First-principles data

Compound	Case	Method	Remark	Emission width at 300 K (electron capture at charge 0) [eV]
α-silicon nitride	lanthanum replacing silicon, 6c site, 4-fold coordinated by nitrogen, average site–N distance 1.74 Å	HSE06 hybrid DFT	not checked against measurements	0.73